DFT results

According to DFT-PBEsol, Ba₂TiPbO₆ (Fm3̄m) ((001) in-plane biaxial strain of -2.4%) has a strain energy per atom of 16.85 meV per atom and a mean in-plane stress σ∥ (positive = tensile) of -8.119 GPa.